Calculated properties

r2SCAN+rVV10 gives the etch step PF3(g) → F (on 1 Si) + PF2 (on 1 N and 1 Si) (PF3 breaking its P-F bond) on pristine β-Si3N4(0001) (A_cell = 1.50 nm²) (remark: the surface is metastable, as it has a lower form) a zero-point correction to the reaction energy (from the separated reactants to the product) of 0.10 eV. r2SCAN+rVV10 gives the ligand transfer F* + AlCl(CH3)2 → CH3* + AlFCl(CH3), which hands CH3 to a top In atom (originally bonded to 3 O and 3 F; already with 1 CH3 in place of as many F) on fluorinated bixbyite In2O3(111), with 3.4 F per nm² (1.78 nm² cell) (remark: the ligand ends on another atom) a zero-point correction to the reaction energy (from the separated reactants to the separated products) of 0.02 eV. r2SCAN+rVV10 predicts that the reaction O-H* + O-SiH2(NEt2)* → (O)2SiH2* + HNEt2 (later ligand exchange; following O-H* + SiH2(NEt2)2 → O-SiH2(NEt2)* + HNEt2; the grafted Si is bonded to one O of the surface) on Si(100)-(2×1), with one OH and one H on each dimer, and every OH on the same side of the row (1.18 nm² cell) (remark: may be largely strain) has a zero-point correction to the reaction energy (to the separated products) of 0.02 eV. r2SCAN+rVV10 predicts that the reaction H2O(g) + C2H5* → OH* + C2H6(g) (exchange with a surface group; the molecule's H atom bonds to the surface group's C atom, and the rest of the molecule stays on the surface) at a surface Ga atom on otherwise uncovered (10-10) surface of GaN (H adsorbed on a neighbouring N atom, 1.32 nm² slab cell) has a zero-point correction to the reaction energy (from the separated reactants to the separated products) of 0.06 eV. r2SCAN+rVV10 gives the reaction O-H* + (O)2Ti(NMe2)2* → (O)3Ti(NMe2)* + HNMe2 (later ligand exchange; following O-H* + Ti(NMe2)4 → O-Ti(NMe2)3* + HNMe2 and then O-H* + O-Ti(NMe2)3* → (O)2Ti(NMe2)2* + HNMe2; the grafted Ti is bonded to two O of the surface) on OH-terminated anatase TiO2(001) with 4.7 terminal OH groups per nm² (in-plane supercell area 1.28 nm²) (remark: other bonds change too; the proton has already passed before the step; the starting fragment isn't quite the equation's) a zero-point correction to the reaction energy (to the separated products) of -0.08 eV. r2SCAN+rVV10 predicts that the etch step *Ru + *OH + HBr(g) → *Ru-Br + H2O(g) (HBr turning OH into H2O; once the site has reacted with 1 HBr) on clean RuO2(110) (1.18 nm² slab cell) (remark: r2SCAN+rVV10's magnetism here may be an artefact) has a zero-point correction to the reaction energy (from the separated reactants to the separated products) of 0.04 eV. r2SCAN+rVV10 gives the reaction Si-O + H2O → Si-OH + H-O of one molecule with one Si-O bond in amorphous TiSi2O6 (at one 1.61 Å bond picked as typical, with the attacked Si bonded to 4 O, and the leaving O to 1 Si and 1 Ti at an angle of 139° to the bond) (remark: a learned potential made the glass; other bonds change too; the attacked bond doesn't fully break; counted from a lower form of the glass) a zero-point correction to the reaction energy (from the free gas and the empty glass) of 0.13 eV. r2SCAN+rVV10 gives the reaction Sn-O + HBr → Sn-Br + H-O of one molecule with one Sn-O bond in amorphous SnO2 (at one 1.93 Å bond picked for a low transition state, with the attacked Sn bonded to 5 O, and the leaving O to 2 Sn at an angle of 128° to the bond) (remark: a learned potential made the glass; the molecule falls apart with no barrier; the attacked bond doesn't fully break) a zero-point correction to the reaction energy (from the free gas and the empty glass) of 0.19 eV. r2SCAN+rVV10 gives the etch step Br2(g) → Br (on 1 O) + Br (on 2 Zr), with the surface's O-Zr and Zr-O formed, and O-Zr and Zr-O parted (Br2 breaking its Br-Br bond) on clean m-ZrO2(001) (1.07 nm² slab cell) (remark: the surface is metastable, as it has a lower form) a zero-point correction to the reaction energy (from the separated reactants to the product) of 0.03 eV. r2SCAN+rVV10 predicts that the etch step (*Si)GeCl3 + H(g) → *Si• + GeHCl3(g) (H• breaking the last Ge-Si back bond, from the Ge side; once the site has reacted with 2 Cl2) on Si0.5Ge0.5(100)-(2×1), with one Cl on each dimer atom (one Ge at the site coordinated before the step to Cl at 2.17, 2.17 and 2.17 Å and Si at 2.52 Å, 1.22 nm² simulation cell) (remark: includes the strain of a crowded layer; one random arrangement of the alloy; other bonds change too) has a zero-point correction to the reaction energy (from the separated reactants to the separated products) of 0.21 eV. r2SCAN+rVV10 predicts that the reaction C2H5* + H* → C2H6(g) (recombinative desorption) at two neighbouring top atoms (N-C2H5 and N-H) on H-passivated InN(000-1), except at the reaction site (H on 3 of every 4 surface atoms, 1.30 nm² slab cell) has a zero-point correction to the reaction energy (to the separated products) of -0.13 eV. r2SCAN+rVV10 predicts that the reaction La-O + H2S → La-SH + H-O of one molecule with one La-O bond in glassy La2Si2O7 (single representative site, r(La–O) = 2.43 Å, 6 O on the attacked La, 1 Si + 2 La on the leaving O, angles to the bond 116°/136°) (remark: a learned potential made the glass; other bonds change too; the attacked bond doesn't fully break) has a zero-point correction to the reaction energy (from the free gas and the empty glass) of 0.11 eV. r2SCAN+rVV10 predicts that the reaction H2 → H* + H* (dissociative adsorption) on monolayer MoS2, with one top S in 16 missing (A_cell = 1.40 nm²) (remark: a much lower form of the product may exist; a structure isn't fully relaxed) has a zero-point correction to the reaction energy (from the separated reactants to the product) of 0.10 eV. r2SCAN+rVV10 gives the reaction Ta-O + HBr → Ta-Br + H-O of one molecule with one Ta-O bond in glassy Ta2O5 (for one 1.89 Å Ta–O bond chosen for its low-energy transition state, attacked Ta coordinated by 5 O, leaving O by 2 Ta, Ta–O–Ta angle 160°) (remark: a learned potential made the glass; the molecule splits at another bond first; the attacked bond doesn't fully break) a zero-point correction to the reaction energy (from the free gas and the empty glass) of 0.17 eV. r2SCAN+rVV10 predicts that the reaction C(CH3)3* → H* + CH2C(CH3)2(g) (β-hydride elimination; the group's β H atom goes to the Ga atom that bore the alkyl) at two bonded surface atoms (Ga-C(CH3)3 and bare As) on otherwise clean GaAs(110) (1.35 nm² cell) (remark: the surface rearranged as it relaxed) has a zero-point correction to the reaction energy (to the separated products) of -0.18 eV. r2SCAN+rVV10 gives the reaction O-H* + O-SiCl3* → (O)2SiCl2* + HCl (later ligand exchange; following O-H* + SiCl4 → O-SiCl3* + HCl; the grafted Si is bonded to two O of the surface) on hydroxylated monoclinic HfO2(-111), with 2.3 terminal OH and 2.3 bridging OH per nm² (1.31 nm² cell) (remark: other bonds change too) a zero-point correction to the reaction energy (to the separated products) of -0.14 eV. r2SCAN+rVV10 predicts that the ligand transfer F* + Zn(acac)2 → acac* + ZnF(acac), which hands acac to a top Li atom (originally bonded to 5 F) on (100) surface of LiF (1.18 nm² slab cell) (remark: the ligand ends on another atom) has a zero-point correction to the reaction energy (from the separated reactants to the separated products) of -0.02 eV. r2SCAN+rVV10 gives the reaction W-O + H2S → W-SH + H-O of one molecule with one W-O bond in amorphous WO3 (at one 2.02 Å bond picked as typical, with the attacked W bonded to 5 O, and the leaving O to 2 W at an angle of 170° to the bond) (remark: a learned potential made the glass; other bonds change too; its cells are open ones, with large voids; the attacked bond doesn't fully break) a zero-point correction to the reaction energy (from the free gas and the empty glass) of 0.15 eV. r2SCAN+rVV10 predicts that the etch step (*Br)(*P)GaBr2 → the surface without it + GaBr3(g) (GaBr3 leaving; once the site has reacted with 3 Br2) on clean GaP(110) (1.25 nm² slab cell) has a zero-point correction to the reaction energy (to the separated products) of -0.03 eV. r2SCAN+rVV10 predicts that the reaction Al-N + CH3OH → Al-OCH3 + H-N of one molecule with one Al-N bond in glassy AlN (a single typical 1.87 Å bond between the attacked Al (bound to 4 N) and the leaving N (bound to 3 Al, angles to the bond 110° and 114°)) (remark: a learned potential made the glass; other bonds change too; the molecule splits at another bond first; the attacked bond doesn't fully break) has a zero-point correction to the reaction energy (from the free gas and the empty glass) of 0.17 eV. r2SCAN+rVV10 gives the reaction Cl* + AlMe2* → AlMe2Cl (ligand's removal by a reducing agent's fragment; following AlMe2Cl → AlMe2* + Cl*; the grafted Al is bonded to four Ta of the surface) on clean Ta(110) (in-plane supercell area 1.23 nm²) (remark: the starting surface has a lower form) a zero-point correction to the reaction energy (to the separated products) of -0.01 eV. r2SCAN+rVV10 gives the reaction WCl4* → WCl3* + Cl* (further dissociation; following WCl5 → WCl4* + Cl*; the grafted W is bonded to four Rh of the surface) on clean Rh(111) (in-plane supercell area 0.99 nm²) (remark: other bonds change too; r2SCAN+rVV10's magnetism here may be an artefact) a zero-point correction to the reaction energy of 0.00 eV. r2SCAN+rVV10 predicts that the reaction O-H* + Ga(NMe2)3 → O-Ga(NMe2)2* + HNMe2 (first ligand exchange) on hydroxylated β-Ga2O3 substrate, (010) face, OH site density 5.8 nm^-2 (terminal) and 5.8 nm^-2 (bridging) (in-plane supercell area 1.37 nm²) (remark: a surface atom is also pulled from its site; other bonds change too) has a zero-point correction to the reaction energy (from the separated reactants to the separated products) of 0.02 eV.